Simulation summary

| crystal | case | functional | remark | I_IR per cell (E ⊥ surface) [km/mol] |
|---|---|---|---|---|
| (101)-oriented alpha-cristobalite SiO2 with 4.9 Q3 Si-OH surface sites per nm² | band of the antisymmetric Mo-Cl stretch of Cl bonded to Mo (the higher in wavenumber of 2 such; one mode per cell) at the reacting site before the step O-MoCl4* + AlMe3 → O-MoMeCl3* + AlMe2Cl (earlier: MoCl5 binds at O-H and loses Cl as HCl), 1.6 nm² cell | r2SCAN+rVV10 | not checked against measurements | 0.3 |